## tetragonal Sc4TiN4 (I4/m)
HSE06 results
density of states within about 0.2 eV of the Fermi level: 0.326 states/eV per atom

## hexagonal Ru5Ni (P-6m2), fixed Ru5Pt cell
WC results
density of states within about 0.2 eV of the Fermi level: 1.082 states/eV per atom

## Zn4SnSb (P4/mmm)
revTPSS results
remark: doubtful
density of states within about 0.2 eV of the Fermi level: 0.261 states/eV per atom

## tetragonal CdZn2Ga (P4/mmm)
PBEsol results
density of states within about 0.2 eV of the Fermi level: 0.295 states/eV per atom
elastic constant C11: 62.12 GPa
elastic constant C12: 76.07 GPa
elastic constant C13: 59.95 GPa
elastic constant C33: 111.7 GPa
elastic constant C44: 15.62 GPa

## tetragonal TiAu2Zn (P4/mmm), fixed ScAu2Zn cell
PBEsol results
density of states within about 0.2 eV of the Fermi level: 0.710 states/eV per atom
mean Fermi velocity: 4.277 10⁵ m/s
spin polarisation near the Fermi level: 28.81 %
largest spin moment on one atom: 0.704 μB
Drude plasma energy (mean over directions): 4.946 eV
Drude plasma energy (in the basal plane): 4.959 eV

## CsCl-type TiRu, -4.5% strain along [111], no Poisson relaxation
LDA results
density of states within about 0.2 eV of the Fermi level: 0.264 states/eV per atom
mean Fermi velocity: 7.771 10⁵ m/s
energy relative to the unstrained cell: 37.97 meV/atom
uniaxial stress, positive in tension: -20.12 GPa

## CaPdAl6 (P4/mmm), -2.4% biaxial strain in the (001) plane
LAK results
density of states within about 0.2 eV of the Fermi level: 0.266 states/eV per atom

## orthorhombic TaNb2Ge6 (C222)
HSE06 results
density of states within about 0.2 eV of the Fermi level: 0.322 states/eV per atom

## tetragonal Nb5In (P4/mmm), biaxially strained by +3.6% in the (001) plane
HSE06 results
density of states within about 0.2 eV of the Fermi level: 0.626 states/eV per atom
energy relative to the unstrained cell: 40.62 meV/atom
mean in-plane stress, positive in tension: 9.127 GPa

## MgCoO2 (P4/mmm)
r2SCAN+rVV10 results
remark: not the ground state; doubtful: the run may have ended in a false, metastable or unconverged electronic or spin state
density of states within about 0.2 eV of the Fermi level: 0.449 states/eV per atom
mean Fermi velocity: 1.872 10⁵ m/s
spin polarisation near the Fermi level: -51.47 %
largest spin moment on one atom: 2.561 μB

## tetragonal Mg2ScIn (P4/mmm)
HSE06 results
density of states within about 0.2 eV of the Fermi level: 0.434 states/eV per atom
mean Fermi velocity: 6.824 10⁵ m/s
shear modulus (Hill average): 27.04 GPa
Young's modulus (Hill average): 69.71 GPa
elastic constant C11: 75.33 GPa
elastic constant C12: 66.19 GPa

## SrZn2GaGe (I4mm)
LDA results
density of states within about 0.2 eV of the Fermi level: 0.223 states/eV per atom

## tetragonal Cu3Al (I4/mmm)
HSE06 results
density of states within about 0.2 eV of the Fermi level: 0.245 states/eV per atom
mean Fermi velocity: 13.07 10⁵ m/s

## tetragonal ZrCdIn2 (P4/mmm)
TM results
density of states within about 0.2 eV of the Fermi level: 0.300 states/eV per atom

## Co2AlNi2 (C2/m)
optB88-vdW results
density of states within about 0.2 eV of the Fermi level: 1.114 states/eV per atom
spin polarisation near the Fermi level: -54.29 %
largest spin moment on one atom: 1.196 μB

## tetragonal VRhZn (P4/nmm)
PBEsol results
remark: doubtful: the average over energy may be far from the value at the Fermi level itself, and can even change the other way
density of states within about 0.2 eV of the Fermi level: 0.663 states/eV per atom

## CsCoS2 (Immm), -1.2% uniaxial strain along [001]
r²SCAN results
density of states within about 0.2 eV of the Fermi level: 0.412 states/eV per atom
spin polarisation near the Fermi level: 56.20 %
largest spin moment on one atom: 2.522 μB
energy relative to the unstrained cell: 0.260 meV/atom
uniaxial stress, positive in tension: -0.235 GPa

## hexagonal Cu3O (P6_322)
r²SCAN results
density of states within about 0.2 eV of the Fermi level: 0.148 states/eV per atom

## B27 TiSi
r²SCAN results
density of states within about 0.2 eV of the Fermi level: 0.277 states/eV per atom

## monoclinic MoTiSiGe3 (C2)
MS0 results
density of states within about 0.2 eV of the Fermi level: 0.408 states/eV per atom

## SrIn4AgPd2 (Immm)
r²SCAN results
density of states within about 0.2 eV of the Fermi level: 0.371 states/eV per atom

## trigonal Zr2WN3 (P-3m1)
LDA results
density of states within about 0.2 eV of the Fermi level: 0.432 states/eV per atom

## orthorhombic Cu5Ge (Cmmm)
HSE06 results
density of states within about 0.2 eV of the Fermi level: 0.237 states/eV per atom

## trigonal SnGe3 (P3m1)
HSEsol results
density of states within about 0.2 eV of the Fermi level: 0.023 states/eV per atom

## orthorhombic Cu2GeSTe2 (Imm2), +3% strain along [001], no Poisson relaxation
r²SCAN results
density of states within about 0.2 eV of the Fermi level: 0.274 states/eV per atom
energy relative to the unstrained cell: 4.819 meV/atom
uniaxial stress, positive in tension: 2.135 GPa

## PdAuIn2 (P-3m1), -3% biaxial strain in the (0001) plane
r²SCAN results
density of states within about 0.2 eV of the Fermi level: 0.469 states/eV per atom
mean Fermi velocity: 8.559 10⁵ m/s
energy relative to the unstrained cell: 12.87 meV/atom
mean in-plane stress, positive in tension: -2.587 GPa

## tetragonal PtNi4 (I4/m), -4.5% strain along [110], no Poisson relaxation
r²SCAN results
density of states within about 0.2 eV of the Fermi level: 1.114 states/eV per atom
spin polarisation near the Fermi level: -72.80 %
largest spin moment on one atom: 0.814 μB
energy relative to the unstrained cell: 29.04 meV/atom
uniaxial stress, positive in tension: -19.08 GPa

## cubic NbIr2Al (Fm-3m)
r2SCAN+rVV10 results
density of states within about 0.2 eV of the Fermi level: 1.352 states/eV per atom
mean Fermi velocity: 2.391 10⁵ m/s

## monoclinic Sr2LuWO6 (C2/m), under +4.5% shear between [100] and [010]
r²SCAN results
density of states within about 0.2 eV of the Fermi level: 0.357 states/eV per atom
energy relative to the unstrained cell: 4.185 meV/atom
shear stress: 2.418 GPa

## VB2 (R-3m)
mBEEF results
density of states within about 0.2 eV of the Fermi level: 0.197 states/eV per atom

## orthorhombic Pt2Au (Immm)
HSE12s results
density of states within about 0.2 eV of the Fermi level: 0.899 states/eV per atom
mean Fermi velocity: 4.710 10⁵ m/s

## δ-Pd2Al3, at a pressure of 4.5 GPa
r²SCAN results
density of states within about 0.2 eV of the Fermi level: 0.210 states/eV per atom